Calculations on orthorhombic ScPtGe in Pnma, No. 62 with DFT-r2SCAN yield a mean Bader effective charge Q_B of Sc of 1.66 e, a mean Bader effective charge Q_B of Pt of -1.59 e and a mean Bader effective charge Q_B of Ge of -0.07 e.